DFT results

## AgSn2Te3 [Immm], under uniaxial strain of +3% in the [010] direction
r2SCAN+rVV10 results
electronic density of states near the Fermi level (within about 0.2 eV): 0.378 states/eV per atom

## TaWCN [P-6m2]
r2SCAN meta-GGA results
electronic density of states near the Fermi level (within about 0.2 eV): 0.151 states/eV per atom

## Y3AsBi2 [P-3m1], lattice parameters set to Y3PBi2 values
DFT-LDA results
electronic density of states near the Fermi level (within about 0.2 eV): 0.190 states/eV per atom

## Ge3S3Se2Te [P3m1]
r2SCAN+rVV10 results
electronic density of states near the Fermi level (within about 0.2 eV): 0.291 states/eV per atom

## CoRh2Pt [I-4m2]
HSEsol results
electronic density of states near the Fermi level (within about 0.2 eV): 0.660 states/eV per atom
spin polarization around the Fermi energy: 15.33 %
largest atomic spin magnetic moment: 2.458 μB

## TiPd5Sb [P4/mmm]
DFT-LDA results
electronic density of states near the Fermi level (within about 0.2 eV): 0.629 states/eV per atom

## Ca2CdIn [P4/mmm]
rev-vdW-DF2 results
electronic density of states near the Fermi level (within about 0.2 eV): 0.559 states/eV per atom
mean Fermi velocity ⟨vF⟩: 5.812 10⁵ m/s

## Pd2NiSn [Fm-3m]
r2SCAN meta-GGA results
electronic density of states near the Fermi level (within about 0.2 eV): 0.562 states/eV per atom
mean Fermi velocity ⟨vF⟩: 6.186 10⁵ m/s